DFT results

UNiGe in Pnma by r²SCAN → shear elastic modulus 57.6 GPa, Young's modulus 143 GPa, lateral contraction ratio ν 0.25, density ρ 11.4 g cm⁻³, K 91.5 GPa, AU 0.42
Ca3Ga4Al7 in C2/m by r²SCAN → shear elastic modulus 41.7 GPa, Young's modulus 103 GPa, lateral contraction ratio ν 0.23, density ρ 3.58 g cm⁻³, K 64.4 GPa, AU 0.22
tetragonal CdZr2 in I4/mmm by r²SCAN → shear elastic modulus 33.3 GPa, Young's modulus 88.5 GPa, lateral contraction ratio ν 0.33, density ρ 7.34 g cm⁻³, K 85.2 GPa, AU 2.0
orthorhombic Al6PdNi5 in Cmmm by r²SCAN → shear elastic modulus 77.2 GPa, Young's modulus 202 GPa, lateral contraction ratio ν 0.31, density ρ 6.38 g cm⁻³, K 175 GPa, AU 1.9
triclinic Ga2FeSeS3 in P1 by r²SCAN → shear elastic modulus 26.5 GPa, Young's modulus 66.8 GPa, lateral contraction ratio ν 0.26, density ρ 4.00 g cm⁻³, K 46.1 GPa, AU 1.1
orthorhombic PtRhNiMn in Pmmm by r²SCAN → shear elastic modulus 97.2 GPa, Young's modulus 251 GPa, lateral contraction ratio ν 0.29, density ρ 12.7 g cm⁻³, K 201 GPa, AU 0.79
monoclinic C5H4NO3PSn in P21/c by r2SCAN+rVV10 → shear elastic modulus 5.7 GPa, Young's modulus 13.0 GPa, lateral contraction ratio ν 0.13, density ρ 2.48 g cm⁻³, K 4.3 GPa, AU 18
trigonal InAg6Sr2 in P-3m1 by r²SCAN → shear elastic modulus 13.4 GPa, Young's modulus 37.4 GPa, lateral contraction ratio ν 0.39, density ρ 7.46 g cm⁻³, K 58.0 GPa, AU 1.9